Calculated properties

compound  system  method  remark  BE(Ru 3d5/2) relative to the Fermi edge with single-line experimental calibration [eV]  XPS chemical shift of Ru 3d5/2 from the substrate component [eV]
clean Ru(0001)  surface Ru atom (bonded to 9 Ru, and to Mg of the adsorbate; 0.1 Å below the adsorbate-free surface's top heavy atom; one of 2 alike) beside intact adsorbed MgCp2, surface coverage 0.99 nm⁻²  RPBE ΔSCF on r2SCAN+rVV10 geometries  its lab check passed, but had no case like this; partly dissociated, with a bond stretched by over 18%  279.50  -0.49